Calculated properties

When zinc-blende AlP (space group No. 216) is calculated with B3LYP, the theoretical bandgap is 3.0 eV. Experimentally, it has a band gap of 2.5 eV (300 K).